Computed values

crystal & symmetry & theory & result \\
\hline
Cu$_{2}$ZrTeSe$_{2}$ & #12 & r2SCAN shifted to the HSE06 gap & refractive index at 589 nm in a direction 39° from the a axis 3.66; b-axis refractive index at 589 nm 4.03; principal index of refraction at λ = 589 nm with vibration direction 32° from c 4.82 \\
Nb$_{6}$MnIn & #200 & DFT (r2SCAN) & Nb 4d partial density of states at the Fermi level per eV per Nb atom 0.69; Mn 3d partial density of states at the Fermi level per eV per Mn atom 0.29; In 5s partial density of states at the Fermi level per eV per In atom 0.021; In 5p partial density of states at the Fermi level per eV per In atom 0.11 \\
ordered Sr$_{0.5}$Ca$_{0.5}$N$_{2}$ & #5 & DFT (r2SCAN) & computed band-gap energy 0.00 eV \\
Cu$_{3}$Fe$_{4}$(PO$_{4}$)$_{6}$ & #2 & r2SCAN+U & DOS effective mass m$_{d}$* of the conduction band 10 m0; effective conduction band density of states (300 K) 8.4e+20 cm⁻³; energy of the next same-spin conduction band above the lowest conduction band 0.41 eV; hole effective mass m$_{h}$* 32 m0; DOS effective mass m*$_{DOS}$ (holes) 9.7 m0; effective density of states for holes at T = 300 K 7.6e+20 cm⁻³ \\
Ta$_{5}$GeB$_{2}$ & #140 & DFT (r2SCAN) & density of states at the Fermi energy including spin-orbit interaction 0.32 per eV per atom \\
Mg$_{2}$Pd$_{3}$As$_{2}$ & #12 & DFT (r2SCAN) & average volume per atom 16.9 Å³/atom \\
Li$_{5}$WO$_{5}$ & #12 & r2SCAN+U shifted to the HSE06 gap & long-wavelength refractive index 2.00; high-frequency dielectric constant 4.01; n(589 nm) 2.10; long-wavelength refractive-index anisotropy 0.132; double refraction for 589 nm light 0.287; direct optical absorption onset E$_{onset}$ at 1 μm⁻¹ 1.87 eV \\
SrNi$_{2}$Pt$_{3}$ & #191 & DFT (r2SCAN) & occupation n_3d per Ni atom 8.8; Ni 3d-band center vs. E$_{F}$ (occupied states) -1.55 eV; occupation n_5d per Pt atom 9.1; Pt 5d-band center vs. E$_{F}$ (occupied states) -3.45 eV \\